Simulation summary

harmonic transition-state theory on optB88-vdW//rev-vdW-DF2 gives the surface reaction between Al(CH3)3F* and PtF5* giving Al(CH3)2F* and Pt(CH3)F5* on platinum (111) (remark: the same calculation in rev-vdW-DF2 missed its lab check on barriers; a bond is so stretched that an adsorbate may be little more than its pieces; a lower minimum lies just before the saddle; only an estimate, as no saddle converged) a log10 of the forward rate constant in s⁻¹ (200 °C, per site at unit coverages) of 1.4, a log10 of the forward rate constant in s⁻¹ (300 °C, per site at unit coverages) of 3.3 and a log10 of the forward rate constant in s⁻¹ (400 °C, per site at unit coverages) of 4.6.